Calculated properties

formula; symmetry; system; method; result
GaBN2; P-6m2; at 2 GPa; DSH; calculated minimum direct energy gap 3.840 eV
ScNi5; P6/mmm; +6.75% shear strain between [1-100] and [11-20]; CHGNet 0.3.0 (machine-learned potential); "energy relative to the unstrained structure 8.843 meV atom⁻¹; shearing stress 3.468 GPa"